According to r2SCAN, Heusler Ru2TiSn in Fm-3m has a calculated least direct gap of 0.23 eV.

At the r2SCAN level, Pd4Se in P-42_1c, No. 114 shows a formation energy of -0.17 eV per atom.

At the PBEsol level, ThNi4Zn in P-6m2 shows a magnetic moment of 0.00 μB per atom.

At the a learned potential, quasi-harmonic to first order, on a structure that the potential relaxed and DFT didn't level, Li4P6Rh7 in Im-3m, No. 229 shows a thermal expansion along c at 300 K by a learned potential of 8.2 10⁻⁶/K.